Simulation summary

trigonal Ga3PAs2 in P3m1, No. 156, Bi dopant on an As site (BiAs) (site 1 of 2), biaxial ε∥ = +0.5% in (0001) ({111} in cubic indices), 25% Bi
functional: LDA
calculated energy separation between the highest filled and lowest empty states: 0.000 eV

rhombohedral In3GaPAs3 in R3m, No. 160
functional: LDA
calculated energy separation between the highest filled and lowest empty states: 0.000 eV